Computed values

## surface reaction H2O_ad → OH_ad + H_ad on Si-terminated MoSi2(112) (tetragonal phase) in the presence of 14.5 coadsorbed O per nm², supercell area of 1.24 nm²
harmonic transition-state theory on RPBE//rev-vdW-DF2 results
remark: the surface itself rearranges; the layer has a lower arrangement that the search missed; the barrier may be too high, as the path starts above the reactants' lowest state; the layer rearranges into a higher form than its reference, and a lower one may exist; may include a further rebuilding of the surface
log10 k_fwd (s⁻¹) at 200 °C: 0.0
log10 k_fwd (s⁻¹) at 300 °C: 2.3
log10 k_fwd (s⁻¹) at 400 °C: 4.0

## CH2NH(ads) → CH2N(ads) + H(ads) on Si-terminated TaSi2(10-12)
harmonic transition-state theory on rev-vdW-DF2 results
remark: this method missed its lab check on barriers; the surface itself rearranges
log10 k_fwd (s⁻¹) at 200 °C: 5.4
log10 k_fwd (s⁻¹) at 300 °C: 6.8
log10 k_fwd (s⁻¹) at 400 °C: 7.8
log10(k_rev/s⁻¹) at 300 °C, per site at unit coverages: 3.3
log10 of the reaction probability per gas-surface collision at 300 °C: 0.0

## chlorine-transfer step Cp2ScCl* + AlH3* → Cp2Sc* + AlH3Cl* on Al3Sc(111) with Al/Sc termination
harmonic transition-state theory on RPBE//rev-vdW-DF2 results
remark: a lower path, on which other bonds change too, may exist; only an estimate, as no saddle converged
common logarithm of the rate constant of the forward reaction in s⁻¹ per site, at 200 °C and unit coverages: 1.9
common logarithm of the rate constant of the forward reaction in s⁻¹ per site, at 300 °C and unit coverages: 3.8
common logarithm of the rate constant of the forward reaction in s⁻¹ per site, at 400 °C and unit coverages: 5.0
log10(k_rev/s⁻¹) at 300 °C, per site at unit coverages: 9.6

## conversion of adsorbed CH3C(CH)CC(CH2)CH3 and adsorbed oxygen into adsorbed CH3C(CH)CC(CH)CH3 and adsorbed OH on Ru(10-11)
harmonic transition-state theory on rev-vdW-DF2 results
remark: this method missed its lab check on barriers
common logarithm of the rate constant of the forward reaction in s⁻¹ per site, at 200 °C and unit coverages: -0.9
common logarithm of the rate constant of the forward reaction in s⁻¹ per site, at 300 °C and unit coverages: 1.6
common logarithm of the rate constant of the forward reaction in s⁻¹ per site, at 400 °C and unit coverages: 3.4
log10(k_rev/s⁻¹) at 300 °C, per site at unit coverages: 2.7

## dissociation of adsorbed CHNH2 into adsorbed CNH2 and H on Co(0001)
harmonic transition-state theory on optB88-vdW//rev-vdW-DF2 results
remark: the same calculation in rev-vdW-DF2 missed its lab check on barriers; the program warned about an electronic state
log10 k_fwd (s⁻¹) at 200 °C: 13.0
log10 k_fwd (s⁻¹) at 300 °C: 13.1
log10 k_fwd (s⁻¹) at 400 °C: 13.1
log10(k_rev/s⁻¹) at 300 °C, per site at unit coverages: 6.0

## the reaction AlH(CH3)2Br* → Al(CH3)2Br* + H* on Al-terminated Al3Ta(110)
harmonic transition-state theory on rev-vdW-DF2 results
remark: this method missed its lab check on barriers
log10 k_fwd (s⁻¹) at 200 °C: 8.2
log10 k_fwd (s⁻¹) at 300 °C: 8.8
log10 k_fwd (s⁻¹) at 400 °C: 9.2
log10(k_rev/s⁻¹) at 300 °C, per site at unit coverages: 9.7

## breakdown of CH3N(CH2)NH2 already adsorbed on molybdenum (110) into CH3NCH2* and NH2*
harmonic transition-state theory on r2SCAN+rVV10//rev-vdW-DF2 results
remark: the same calculation in rev-vdW-DF2 missed its lab check on barriers
log10 k_fwd (s⁻¹) at 200 °C: 9.3
log10 k_fwd (s⁻¹) at 300 °C: 10.0
log10 k_fwd (s⁻¹) at 400 °C: 10.5
log10(k_rev/s⁻¹) at 300 °C, per site at unit coverages: -12.6

## conversion of adsorbed CH3CHC(O)CCHCHC and adsorbed oxygen into adsorbed CH3CC(O)CCHCHC and adsorbed OH on Ir(111)
harmonic transition-state theory on RPBE//rev-vdW-DF2 results
common logarithm of the rate constant of the forward reaction in s⁻¹ per site, at 200 °C and unit coverages: 2.1
common logarithm of the rate constant of the forward reaction in s⁻¹ per site, at 300 °C and unit coverages: 4.1
common logarithm of the rate constant of the forward reaction in s⁻¹ per site, at 400 °C and unit coverages: 5.5
log10(k_rev/s⁻¹) at 300 °C, per site at unit coverages: 4.7

## the reaction Ta(NH3)Br5* → Ta(NH3)Br4* + Br* on N-terminated ε-TaN(10-11)
harmonic transition-state theory on RPBE//rev-vdW-DF2 results
remark: the saddle is mainly another motion than the bond's breaking
log10 k_fwd (s⁻¹) at 200 °C: 13.0
log10 k_fwd (s⁻¹) at 300 °C: 13.1
log10 k_fwd (s⁻¹) at 400 °C: 13.1
log10(k_rev/s⁻¹) at 300 °C, per site at unit coverages: -13.4

## N,N'-dimethylacetamidinate transfer from adsorbed Al(CH3CH(CH2)CH3)(Me-amd) to the Al/Rh-terminated RhAl(110) surface leaving adsorbed Al(CH3CH(CH2)CH3), Me-amd: N,N'-dimethylacetamidinate
harmonic transition-state theory on RPBE//rev-vdW-DF2 results
remark: DFT didn't follow the whole path
log10 k_fwd (s⁻¹) at 200 °C: 6.9
log10 k_fwd (s⁻¹) at 300 °C: 7.9
log10 k_fwd (s⁻¹) at 400 °C: 8.6
log10(k_rev/s⁻¹) at 300 °C, per site at unit coverages: 8.2

## the reaction ring-C6* → chain-C6* on Si-terminated C54-TiSi2(111), chain-C6: a chain of bare carbon atoms, ring-C6: a ring of bare carbon atoms
harmonic transition-state theory on r2SCAN+rVV10//rev-vdW-DF2 results
remark: the same calculation in rev-vdW-DF2 missed its lab check on barriers; the surface itself rearranges
log10 k_fwd (s⁻¹) at 200 °C: 2.0
log10 k_fwd (s⁻¹) at 300 °C: 4.1
log10 k_fwd (s⁻¹) at 400 °C: 5.5
lg(k_rev/s⁻¹) at 300 °C: -4.8

## the reaction RhCp(CO)2* + O* → Rh(CO)2* + cyclo[CH(O)CHCHCHCH]* on Rh(111) precovered with 10.2 O per nm², 1.57 nm² cell
harmonic transition-state theory on optB88-vdW//rev-vdW-DF2 results
remark: the same calculation in rev-vdW-DF2 missed its lab check on clean surfaces' barriers; the barrier may be far too high, as the path may not begin at the reactant's lowest pose; the layer rearranges into a higher form than its reference, and a lower one may exist; the barrier may be too low, as DFT didn't follow the whole path; only an estimate, as no saddle converged; may be too fast, as any rise to the separated fragments isn't counted
common logarithm of the rate constant of the forward reaction in s⁻¹ per site, at 200 °C and unit coverages: -16.7
common logarithm of the rate constant of the forward reaction in s⁻¹ per site, at 300 °C and unit coverages: -11.3
common logarithm of the rate constant of the forward reaction in s⁻¹ per site, at 400 °C and unit coverages: -7.5

## SiF2CH3 dissociation into CH3 and SiF2 on the Si-terminated (011) surface of IrSi (lattice axes b < a < c)
harmonic transition-state theory on RPBE//rev-vdW-DF2 results
log10 k_fwd (s⁻¹) at 200 °C: 6.0
log10 k_fwd (s⁻¹) at 300 °C: 7.2
log10 k_fwd (s⁻¹) at 400 °C: 8.1
log10(k_rev/s⁻¹) at 300 °C, per site at unit coverages: 1.5

## elementary step CH3CHCHC* + * → CH3CCHC* + H* on θ-CuAl2(001) with Al termination
harmonic transition-state theory on rev-vdW-DF2 results
remark: this method missed its lab check on barriers
log10 k_fwd (s⁻¹) at 200 °C: 1.0
log10 k_fwd (s⁻¹) at 300 °C: 3.1
log10 k_fwd (s⁻¹) at 400 °C: 4.6

## reaction Ti(CH3CH(CH3)O)3(NH)* + H* → Ti(CH3CH(CH3)O)2(NH)* + CH3CH(CH3)OH* on N/Ti-terminated TiN(100)
harmonic transition-state theory on rev-vdW-DF2 results
remark: this method missed its lab check on barriers; the saddle is only one stage's, and another may be higher; DFT didn't follow the whole path
common logarithm of the rate constant of the forward reaction in s⁻¹ per site, at 200 °C and unit coverages: -1.9
common logarithm of the rate constant of the forward reaction in s⁻¹ per site, at 300 °C and unit coverages: 0.8
common logarithm of the rate constant of the forward reaction in s⁻¹ per site, at 400 °C and unit coverages: 2.6
log10(k_rev/s⁻¹) at 300 °C, per site at unit coverages: 10.3

## surface reaction SiCl2N(C(CH3)(NCH3))(CH3)(ads) → SiClN(C(CH3)(NCH3))(CH3)(ads) + Cl(ads) on RuSi(110) (CsCl structure type, Ru/Si termination)
harmonic transition-state theory on optB88-vdW//rev-vdW-DF2 results
remark: the same calculation in rev-vdW-DF2 missed its lab check on barriers
log10 k_fwd (s⁻¹) at 200 °C: 1.5
log10 k_fwd (s⁻¹) at 300 °C: 3.3
log10 k_fwd (s⁻¹) at 400 °C: 4.5
log10(k_rev/s⁻¹) at 300 °C, per site at unit coverages: 5.7

## the reaction IrF3* → IrF2* + F* on Al/Ir-terminated IrAl(110)
harmonic transition-state theory on r2SCAN+rVV10//rev-vdW-DF2 results
remark: the same calculation in rev-vdW-DF2 missed its lab check on barriers; further bonds break past the saddle
log10 k_fwd (s⁻¹) at 200 °C: 7.0
log10 k_fwd (s⁻¹) at 300 °C: 8.2
log10 k_fwd (s⁻¹) at 400 °C: 9.0
log10(k_rev/s⁻¹) at 300 °C, per site at unit coverages: 8.4

## carbon-depositing step CNH* → NH* + C* on the (111) face of nickel
harmonic transition-state theory on r2SCAN+rVV10//rev-vdW-DF2 results
remark: the same calculation in rev-vdW-DF2 missed its lab check on barriers
log10 k_fwd (s⁻¹) at 200 °C: -4.4
log10 k_fwd (s⁻¹) at 300 °C: -1.7
log10 k_fwd (s⁻¹) at 400 °C: 0.3
log10(k_rev/s⁻¹) at 300 °C, per site at unit coverages: 0.9

## the reaction Ru(Me-amd)* → Ru* + Me-amd* on Al-terminated RuAl(100), Me-amd: N,N'-dimethylacetamidinate
harmonic transition-state theory on optB88-vdW//rev-vdW-DF2 results
remark: the same calculation in rev-vdW-DF2 missed its lab check on barriers
log10 k_fwd (s⁻¹) at 200 °C: 7.1
log10 k_fwd (s⁻¹) at 300 °C: 7.9
log10 k_fwd (s⁻¹) at 400 °C: 8.4
log10(k_rev/s⁻¹) at 300 °C, per site at unit coverages: 0.1

## reaction Ni(tmeda)Cl* + AlH(CH3)2Cl* → NiH(tmeda)Cl* + Al(CH3)2Cl* on Al/Ni-terminated NiAl(110), tmeda: tetramethylethylenediamine
harmonic transition-state theory on optB88-vdW//rev-vdW-DF2 results
remark: the same calculation in rev-vdW-DF2 missed its lab check on barriers; an earlier saddle may be higher; further bonds break past the saddle
common logarithm of the rate constant of the forward reaction in s⁻¹ per site, at 200 °C and unit coverages: 12.7
common logarithm of the rate constant of the forward reaction in s⁻¹ per site, at 300 °C and unit coverages: 12.6
common logarithm of the rate constant of the forward reaction in s⁻¹ per site, at 400 °C and unit coverages: 12.5
log10(k_rev/s⁻¹) at 300 °C, per site at unit coverages: 6.7

## cleavage of adsorbed SiI2OCH(CH2N(CH3)2)(CH3) into surface-bound 1-dimethylamino-2-propoxide and SiI2 on the nickel-terminated (100) face of delta-Ni2Si (axes chosen so that b < a < c), dmap: 1-dimethylamino-2-propoxide
harmonic transition-state theory on rev-vdW-DF2 results
remark: this method missed its lab check on barriers; a lower path, on which other bonds change too, may exist
log10 k_fwd (s⁻¹) at 200 °C: -0.6
log10 k_fwd (s⁻¹) at 300 °C: 1.7
log10 k_fwd (s⁻¹) at 400 °C: 3.3

## surface dissociation step Al(CH3)F2* + * → Al(CH3)F* + F* on Al/Co-terminated CoAl(110)
harmonic transition-state theory on r2SCAN+rVV10//rev-vdW-DF2 results
remark: the same calculation in rev-vdW-DF2 missed its lab check on barriers; the slab's lower magnetic state isn't used
log10 k_fwd (s⁻¹) at 200 °C: 8.2
log10 k_fwd (s⁻¹) at 300 °C: 9.1
log10 k_fwd (s⁻¹) at 400 °C: 9.7
log10(k_rev/s⁻¹) at 300 °C, per site at unit coverages: 12.2
log10 of the reaction probability per gas-surface collision at 300 °C: 0.0

## CH3CH(CH2)CH3_ad → CH3C(CH2)CH3_ad + H_ad on Al-terminated γ-TiAl (110)
harmonic transition-state theory on rev-vdW-DF2 results
remark: this method missed its lab check on barriers
log10 k_fwd (s⁻¹) at 200 °C: 4.7
log10 k_fwd (s⁻¹) at 300 °C: 6.1
log10 k_fwd (s⁻¹) at 400 °C: 7.1
log10(k_rev/s⁻¹) at 300 °C, per site at unit coverages: 3.1

## reaction C2* → 2 C* on Si-terminated ZrSi2(021) (axes c < a < b)
harmonic transition-state theory on r2SCAN+rVV10//rev-vdW-DF2 results
remark: the same calculation in rev-vdW-DF2 missed its lab check on barriers; a much lower path may exist
log10 k_fwd (s⁻¹) at 200 °C: -11.6
log10 k_fwd (s⁻¹) at 300 °C: -7.3
log10 k_fwd (s⁻¹) at 400 °C: -4.3
log10(k_rev/s⁻¹) at 300 °C, per site at unit coverages: -12.6